Compound, System, Functional, Remark, Result
C2 on N/Ti-terminated TiN(100), -, rev-vdW-DF2, this method missed its lab check, formation energy referenced to gas-phase CH₄ and H₂ 5.39 eV
α-cristobalite SiO₂(101) surface with 4.9 single silanol groups per nm², "N atom (in C6H16HfN2; bonded to 2 C and Hf; one of 2 alike) of the adsorbed product of the step O-Hf(NEtMe)3* + H → O-Hf(NEtMe)2* + HNEtMe (earlier: Hf(NEtMe)4 binds at O-H and loses NEtMe as HNEtMe), coverage 0.61 per nm²", PBEsol ΔSCF on r²SCAN+rVV10 geometries, not checked against measurements; the product may have lower forms, nitrogen 1s core-level shift (CLS) from the N site with 2 C and one Hf as nearest neighbours in an isolated Hf(NEtMe)4 molecule 0.15 eV